Calculated properties

C54 TiGe2 (Fddd); r2SCAN meta-GGA (remark: without LO-TO splitting); highest Γ-point phonon frequency: 314 cm-1
PbHg2ZnTe4 (Pmm2); DFT (PBEsol) (remark: without LO-TO splitting); highest Γ-point phonon frequency: 188 cm-1
YOsH6 (R-3m); DFT (PBEsol) (remark: without LO-TO splitting); highest Γ-point phonon frequency: 2023 cm-1
Al3PAs2 (I-4m2), -0.8% biaxial strain in the (110) plane; DFT (PBEsol) (remark: without LO-TO splitting); highest Γ-point phonon frequency: 425 cm-1
SnInBiSe (P3m1); rev-vdW-DF2 (remark: without LO-TO splitting); highest Γ-point phonon frequency: 182 cm-1
TiNiIrSn (I-4m2), on the lattice of TiIrRhSn; DFT (PBEsol) (remark: doubtful: differences from other cells or methods may come from unequal k-meshes, smearings or other settings; without LO-TO splitting); highest Γ-point phonon frequency: 248 cm-1
Si4GeSn3 (Cm), -2% uniaxial strain along [100]; DFT (PBEsol) (remark: without LO-TO splitting); highest Γ-point phonon frequency: 421 cm-1
Sc2AlN3 (I4/mmm), at 4.5 GPa; r2SCAN meta-GGA (remark: without LO-TO splitting); highest Γ-point phonon frequency: 754 cm-1
Ga5BSb6 (Pmm2); DFT (PBEsol) (remark: without LO-TO splitting); highest Γ-point phonon frequency: 519 cm-1
Au8SF6 (R-3); r2SCAN meta-GGA (remark: without LO-TO splitting); highest Γ-point phonon frequency: 394 cm-1
SiGe3 (I-42d); GFN1-xTB (tight binding) (remark: without LO-TO splitting); highest Γ-point phonon frequency: 317 cm-1
LaIrNi (P-6m2); DFT (PBEsol) (remark: without LO-TO splitting); highest Γ-point phonon frequency: 276 cm-1
SnTi2S6 (C2/m); r2SCAN+rVV10 (remark: without LO-TO splitting); highest Γ-point phonon frequency: 385 cm-1
Zn2CdHgS3Se (Amm2), +2.25% biaxial strain in the (100) plane; HSE06 hybrid DFT (remark: without LO-TO splitting); highest Γ-point phonon frequency: 289 cm-1
In4N2PAs (P3m1); r2SCAN meta-GGA (remark: without LO-TO splitting); highest Γ-point phonon frequency: 530 cm-1
BaSiF6 (Fm-3m), +1.5% biaxial strain in the (001) plane; r2SCAN meta-GGA (remark: without LO-TO splitting); highest Γ-point phonon frequency: 708 cm-1
Sb2Se2Te (R3m), -1.2% uniaxial strain along [1-100]; rVV10 (remark: without LO-TO splitting); highest Γ-point phonon frequency: 179 cm-1
InAl5As3P3 (P3m1), -3% biaxial strain in the (0001) plane, other dimensions held; HSE06 hybrid DFT (remark: without LO-TO splitting); highest Γ-point phonon frequency: 493 cm-1
L21 InLaAg2; r2SCAN meta-GGA (remark: without LO-TO splitting); highest Γ-point phonon frequency: 131 cm-1
MgScTa (I4mm); DFT (PBEsol) (remark: without LO-TO splitting); highest Γ-point phonon frequency: 246 cm-1
Ta3ZrW2 (P4/mmm), on the lattice of Ta3NbW2; HSE12 (remark: without LO-TO splitting); highest Γ-point phonon frequency: 211 cm-1
Ag2CuIn (I4/mmm); r2SCAN meta-GGA (remark: without LO-TO splitting); highest Γ-point phonon frequency: 164 cm-1
Hf2Zr3VN6 (P-62m); DFT (PBEsol) (remark: without LO-TO splitting); highest Γ-point phonon frequency: 672 cm-1
Sb2Ga3BP6 (Pmm2); DFT (PBEsol) (remark: without LO-TO splitting); highest Γ-point phonon frequency: 622 cm-1